[optB88-vdW] ordered Ge0.75Si0.25C (space group Pm, no. 6): density of states N(E) averaged over approximately EF ± 0.2 eV = 0.228 states/eV per atom
[GGA-PBEsol] NbPd4 (space group I4/m, no. 87), -1.5% (001) biaxial strain: density of states N(E) averaged over approximately EF ± 0.2 eV = 0.811 states/eV per atom, ΔE vs. the undeformed cell = 5.064 meV atom⁻¹, average of the two in-plane principal stresses (tension taken as positive) = -3.632 GPa
[LDA (VWN)] ZrNi2Si2 (space group I4/mmm, no. 139), 7.5 GPa: density of states N(E) averaged over approximately EF ± 0.2 eV = 0.583 states/eV per atom
[r²SCAN] ZrRh2Pd (space group P4/mmm, no. 123), at the lattice parameters of TiRh2Pd: density of states N(E) averaged over approximately EF ± 0.2 eV = 0.802 states/eV per atom, mean carrier speed at the Fermi energy = 4.301 10⁵ m/s, Drude ħω_p (rms average over x, y and z) = 5.882 eV, free-carrier plasma energy in the ab plane = 5.954 eV, free-carrier plasma energy in the c direction = 5.735 eV, ρ0λ averaged over transport directions = 7.592 10⁻¹⁶ Ω m²